DFT results

Q: What does PET-MAD-S 1.6 (machine-learned potential) give for ordered Cs₀.₇₅K₀.₂₅F (Pm-3m, #221)?
A: The atomic volume is 26 Å³/atom.